amorphous InGaZnO4 (a-InGaZnO4), O atom (neighbours In at 2.10 Å (which has 5 O), In at 2.22 Å (6 O), In at 2.24 Å (5 O), In at 2.39 Å (6 O)), quenched sample no. 2, free of defects
functional: LAK ΔSCF on r²SCAN geometries
remark: not checked against measurements; a learned potential made the glass
O 1s chemical shift in binding energy, referenced to the average of all O sites in the defect-free film: 0.22 eV